Calculated properties

Sc5AsSe4 (space group Immm, orthorhombic), (100) slab, thickness t = 5.7 Å
functional: HSE06
density of states within about 0.2 eV of the Fermi level: 0.316 states/eV per atom

Ag2HfS2Te (space group C2/m, monoclinic)
functional: LDA
theoretical band gap: 0.85 eV